DFT results

The recoil ejection of HfF from the surface of reconstructed m-HfO2(001) (initially bare) with 8.5 per nm² of O→2 F substitutions (outward normal kick, whole HfF moiety, anchored by 1 Hf-O and 5 Hf-F bonds, Hf 1.57 Å below the highest atom, 1.06 nm² cell, 0 K) was studied in r2SCAN molecular dynamics (remark: not checked against measurements; may be off, as the trajectory didn't conserve energy well), where its estimated kinetic energy of outward center-of-mass motion of escaped HfF4 for a recoil of 6.349 eV equals 0.17 eV.